First-principles data

| Compound | Space group | System | Theory | Remark | Result | measured |
|---|---|---|---|---|---|---|
| Ir₂Cu₂Pt | No. 12 | - | GGA-PBEsol | doubtful: it relaxed to a cell whose proportions differ from the given one's by over 8% | bulk modulus K 269 GPa | - |
| Pt₂Si | No. 225 | - | r²SCAN | - | near-Fermi-level density of states (DOS, window half-width ≈ 0.2 eV) 0.545 states/eV per atom; mean magnitude of the group velocity on the Fermi surface 5.309 10⁵ m/s | - |
| AgSbSe | No. 31 | - | rev-vdW-DF2 | - | mean atomic volume 25.1 Å^3/atom | - |
| Mg₂Rh₄ZnSi | No. 123 | - | WC | doubtful: it includes the strain energy of another functional's geometry | formation energy per atom -0.63 eV/atom | - |
| Pt₇Cu | No. 225 | - | r²SCAN | - | unit-cell parameter a 7.806 Å; theoretical density 19.96 g/cm^3; nearest-neighbor distance averaged over all atoms 2.760 Å | a = 7.789 Å (kitagohaite, Ca7Ge type, powder XRD), density 19.958 g/cm³ (kitagohaite, Ca7Ge type, calculated from X-ray cell) |
| In₇P₂As₂Sb₃ | No. 160 | +2.4% uniaxial strain parallel to [0001] | r²SCAN | without LO-TO splitting | highest optical phonon frequency at Γ 298 1/cm | - |
| ScAu₄Zn | No. 2 | - | r²SCAN | - | mean atomic volume 17.5 Å^3/atom | - |
| ordered In₀.₅GaAl₀.₅NAs | No. 8 | - | r²SCAN | - | formation energy per atom -0.39 eV/atom | - |
| CdPb₃SSeTe₂ | No. 8 | - | vdW-DF2 | - | calculated bandgap energy 1.05 eV | - |
| Ba₂LuBiO₆ | No. 148 | - | GGA-PBEsol | - | calculated bandgap energy 1.77 eV | - |
| BiSbS2Te | P2/m | - | vdW-DF2 | doubtful: the cell and its end members may not have kept one structure | mixing enthalpy with respect to R3̄m Bi₂S₂Te and R3̄m Sb₂S₂Te 0.189 meV/atom | - |
| CsRbOsO₂F₄ | No. 8 | (001) plane strained biaxially by -1.5% | r²SCAN | - | strain energy 1.395 meV/atom; mean in-plane normal stress in the tension-positive convention -0.839 GPa | - |
| CuCdI3 | C2/m | - | SevenNet-0+D3(BJ) (machine-learned potential) | - | mean atomic volume 32.1 Å^3/atom | - |
| SrAl₂Te₄ | No. 125 | (110) plane strained biaxially by -1% | r²SCAN | without LO-TO splitting | highest optical phonon frequency at Γ 371 1/cm | - |
| Hf5Au | Cmmm | - | PET-MAD-S 1.6 (machine-learned potential) | doubtful: it relaxed to a cell whose proportions differ from the given one's by over 8% | shear modulus (VRH average) 37.82 GPa; Young's modulus E in the Hill approximation 102.3 GPa; Poisson's ratio (Voigt–Reuss–Hill average) 0.352; longitudinal wave velocity of the polycrystalline aggregate 3.370 km s⁻¹; isotropic aggregate VS 1.612 km s⁻¹; elastic Debye temperature θD 196.5 K | - |
| epsilon1-Cu₃Ge | No. 59 | (010) plane strained biaxially by +2% | PET-OMAD-S (machine-learned potential) | - | mean atomic volume 12.4 Å^3/atom | - |